| crystal | space group | method | volume [Å³ per atom] |
|---|---|---|---|
| orthorhombic CaMg₅Pd₂ | Amm2, no. 38 | r²SCAN | 21.4 |
| MgAl2Se4 | R-3m | r²SCAN+rVV10 | 23.9 |
| tetragonal Pt₅GaP | P4/mmm, no. 123 | r²SCAN | 15.1 |
| tetragonal Ba₂AgH₄ | I4/mmm, no. 139 | r²SCAN | 18.2 |